First-principles data

a-In-Ga-O (cation ratio In:Ga = 2:1), In atom (bonded to 5 O; 2.90 Å from the defect) at interstitial H (charge +1; as a hydroxyl; nearest metals In at 2.5 Å, In at 2.7 Å, Ga at 2.7 Å, In at 2.7 Å and In at 2.9 Å)
functional: r2SCAN meta-GGA
remark: such values missed their lab check, which had only other elements; a learned potential made the glass
¹¹⁵In quadrupolar coupling constant C_Q: -271 MHz
asymmetry parameter of the nuclear quadrupole interaction: 0.75

4H-silicon carbide, vanadium substituting for Si complexed with the H interstitial, on the hexagonal site of Si, net spin 2 μB at charge 0 and 1 μB at charge -1, in a metastable form at charge 0
functional: r2SCAN meta-GGA
remark: this method missed its lab check
(0/−) CTL above the VBM: 1.44 eV
(0/−) CTL below the CBM: 1.17 eV

P42/nmc tetragonal ZrO2, Lu on 6.25% of cation sites, compensating O vacancies on 1.56% of O sites, clamped to the polar phase's (111) plane at -2% biaxial strain, in its own lowest orientation, one quasi-random Zr30Lu2O63 cell
functional: HSE06 on r2SCAN+rVV10 geometries
remark: the same calculation in r2SCAN+rVV10 missed its lab check
relative energy (polar Pca2_1 film = 0): -9.2 meV per formula unit

surface reaction HfCl4* + SiH3* → HfCl3* + SiH3Cl* on an Si-terminated (210) slab of HfSi (axes b < c < a)
functional: RPBE//rev-vdW-DF2
remark: this method puts whole depositions too far uphill
reaction energy relative to isolated adsorbed species, without coadsorbate interactions: 0.30 eV